DFT results

[transition-state theory with Eckart tunneling on ωB97M-V//ωB97X-D3(BJ)] gas-phase ligand exchange Cu(dmap)2 + SiH2I2 → Cu(dmap)I + SiH2IOCH(CH2N(CH3)2)(CH3), dmap: 1-dimethylamino-2-propoxide (remark: not checked against measurements; part of the path wasn't followed, so the barrier may be higher; overstated, as the saddle lies below the reactants): log10 of the reaction probability per collision (100 °C, high-pressure limit) = -0.1, log10 of the reaction probability per collision (200 °C, high-pressure limit) = -0.9, log10 of the reaction probability per collision (300 °C, high-pressure limit) = -2.0, log10 of the reaction probability per collision (400 °C, high-pressure limit) = -2.7
[transition-state theory with Eckart tunneling on ωB97M-V//ωB97X-D3(BJ)] reaction of Ga(C2H5)F2 with HF to form GaF3 and C2H6 in the gas phase (remark: this method missed its lab check on rates): log10 of the reaction probability per collision (100 °C, high-pressure limit) = -10.7, log10 of the reaction probability per collision (200 °C, high-pressure limit) = -9.3, log10 of the reaction probability per collision (300 °C, high-pressure limit) = -8.4, log10 of the reaction probability per collision (400 °C, high-pressure limit) = -7.7
[transition-state theory with Eckart tunneling on ωB97M-V//ωB97X-D3(BJ)] abstraction reaction Nb(CH3O)5 + OH → Nb(CH3O)4(HCHO) + H2O in the gas phase (remark: not checked against measurements; in ωB97M-V at 300 °C it's limited by collisions, so only an upper bound; overstated, as the saddle lies below the reactants): log10 of the reaction probability per collision (100 °C, high-pressure limit) = 0.0, log10 of the reaction probability per collision (200 °C, high-pressure limit) = 0.0, log10 of the reaction probability per collision (300 °C, high-pressure limit) = 0.0, log10 of the reaction probability per collision (400 °C, high-pressure limit) = -0.1
[transition-state theory with Eckart tunneling on ωB97M-V//ωB97X-D3(BJ)] gas-phase ligand exchange Co(acac)2 + Si2H6 → CoH(acac) + CH3C(O)CHC(CH3)OSiH2SiH3, acac: acetylacetonate (remark: not checked against measurements): log10 of the reaction probability per collision (100 °C, high-pressure limit) = -19.3, log10 of the reaction probability per collision (200 °C, high-pressure limit) = -14.8, log10 of the reaction probability per collision (300 °C, high-pressure limit) = -12.5, log10 of the reaction probability per collision (400 °C, high-pressure limit) = -11.3
[transition-state theory with Eckart tunneling on ωB97M-V//ωB97X-D3(BJ)] gas-phase ligand exchange Ni(CH2CHCH2)Cp + SiH2I2 → NiCpI + SiH2ICH2CHCH2 (remark: not checked against measurements; needs a change of spin, so may be far slower; another path, which needs no crossing of spins, may set the rate): log10 of the reaction probability per collision (100 °C, triplet path, high-pressure limit) = -16.2, log10 of the reaction probability per collision (200 °C, triplet path, high-pressure limit) = -13.9, log10 of the reaction probability per collision (300 °C, triplet path, high-pressure limit) = -12.3, log10 of the reaction probability per collision (400 °C, triplet path, high-pressure limit) = -11.2
[transition-state theory with Eckart tunneling on ωB97M-V//ωB97X-D3(BJ)] gas-phase ligand exchange between AlH(CH3)2 and SnCl4 to form AlH(CH3)Cl and Sn(CH3)Cl3 (remark: not checked against measurements; overstated, as the saddle lies below the reactants): log10 of the reaction probability per collision (100 °C, high-pressure limit) = -5.6, log10 of the reaction probability per collision (200 °C, high-pressure limit) = -5.6, log10 of the reaction probability per collision (300 °C, high-pressure limit) = -5.6, log10 of the reaction probability per collision (400 °C, high-pressure limit) = -5.5
[transition-state theory with Eckart tunneling on ωB97M-V//ωB97X-D3(BJ)] gas-phase abstraction Rh(EtCp)(cod) + H → Rh(cyclo[C(CHCH3)CHCHCHCH])(cod) + H2, cod: 1,5-cyclooctadiene (remark: not checked against measurements): log10 of the reaction probability per collision (100 °C, high-pressure limit) = -4.4, log10 of the reaction probability per collision (200 °C, high-pressure limit) = -4.0, log10 of the reaction probability per collision (300 °C, high-pressure limit) = -3.7, log10 of the reaction probability per collision (400 °C, high-pressure limit) = -3.4
[transition-state theory with Eckart tunneling on ωB97M-V//ωB97X-D3(BJ)] gas-phase abstraction Ti(CH3)2Cp2 + CH3 → Ti(CH2)(CH3)Cp2 + CH4 (remark: not checked against measurements): log10 of the reaction probability per collision (100 °C, high-pressure limit) = -9.2, log10 of the reaction probability per collision (200 °C, high-pressure limit) = -8.3, log10 of the reaction probability per collision (300 °C, high-pressure limit) = -7.6, log10 of the reaction probability per collision (400 °C, high-pressure limit) = -7.1